DFT results

r2SCAN+rVV10 run on K2Cu5Te5 (Cmcm) finished: formation energy = -0.42 eV/atom
r2SCAN run on YPt2Al2 (P4/nmm) finished: magnetic moment = 0.00 μB/atom
r2SCAN run on gallium orthotantalate (GaTaO4) (Pnc2) finished: magnetic moment = 0.00 μB/atom
r2SCAN run on Na5Au10Ga16 (P63/m), (0001) face finished: surface energy = 0.79 J/m2
r2SCAN run on MgCoZn (P-4m2) finished: formation energy = -0.08 eV/atom
Boltzmann equation in r2SCAN+rVV10 run on chalcopyrite cadmium silicon diarsenide finished: ratio of the best direction's lattice thermal conductivity to the worst's at 300 K by the Boltzmann equation in r2SCAN = 1.12, lattice thermal conductivity in its worst direction at 300 K by the Boltzmann equation in r2SCAN = 6.88 W/(m K), mean width of the phonons, as a share of their frequency, in r2SCAN with dispersion forces at 300 K = 1.0 %, mean lattice thermal conductivity at 300 K by the Boltzmann equation in r2SCAN = 7.42 W/(m K)
PBEsol, with independent particles run on Hf5GaSn3 (P63/mcm), gap: HSE06, wavelength: 193, period: 100, width: 30, height: 150 finished: film's refractive index n at 193 nm = 1.66, film's extinction coefficient k at 193 nm = 2.61
r2SCAN run on Mn2B3 (Cmcm) finished: shear modulus = 161 GPa, Young's modulus = 368 GPa
r2SCAN run on 6H-perovskite LiBa3Ir2O9 finished: formation energy = -2.00 eV/atom
r2SCAN run on Zn2Sn2Sb3As (C2) finished: shear modulus = 29 GPa, Young's modulus = 72 GPa
TASK run on KCuTe (P63/mmc) finished: calculated excess of the least direct gap over the band gap in TASK = 0.00 eV
r2SCAN run on Cu3TiSe4 (P-43m) finished: calculated band gap = 0.00 eV